According to r²SCAN on HSE06 geometries, F on O's site next to Ti on Zr's site in monoclinic ZrO2 in P21/c (charge 0, spin 1/2, on the O site with 3 Zr at a mean 2.09 Å, about C1 symmetry, nucleus: O with 2 Zr at 2.05 to 2.06 Å and 1 Ti at 2.08 Å, 2.08 Å from the atom with the most spin) has a quadrupole coupling eQVzz/h of ¹⁷O of 0.73 MHz and a net spin on the atom (in its Voronoi cell) of -0.004 electrons. At the r²SCAN on HSE06 geometries level, the C_Al–Mg_Al pair in alpha-aluminium oxide in R-3c (charge +3, spin 3/2, about C1 symmetry, nucleus: O with 3 Al at 1.87 to 2.01 Å, 2.75 Å from the atom with the most spin) (remark: the ground state is unsure) shows a quadrupole coupling eQVzz/h of ¹⁷O of -9.39 MHz and a net spin on the atom (in its Voronoi cell) of 0.649 electrons.